Computed values

According to r2SCAN on HSE06 geometries, C on O's site next to Si on Zr's site in monoclinic ZrO2 (P21/c) (charge +3, spin 1/2, on the O site with 3 Zr at a mean 2.09 Å, about C1 symmetry, nucleus: Zr with 6 O at 2.02 to 2.26 Å and 1 C at 2.73 Å, 2.73 Å from the atom with the most spin) has a ⁹¹Zr quadrupole coupling constant C_Q of 53.4 MHz and an integrated spin magnetization in the atom's Voronoi volume of 0.083 electrons.